crystal	system	method	remark	shortest Cu-Cu bond distance [Å]	longest Cu–Cu bond length [Å]	substrate–adsorbate bond distance d(Cu–C) [Å]
bare (111)-oriented copper surface	surface Cu atom (bonded to 9 Cu, and to C of the adsorbate; level with the adsorbate-free surface's top heavy atom; one of 3 alike) beside reacted (3-dimethylaminopropyl)dimethylindium (split into C6H15InN (on Cu) and CH3 (on Cu)), adsorbed at an areal density of 1.14/nm²	r2SCAN+rVV10	other products may be lower	2.51	2.55	2.22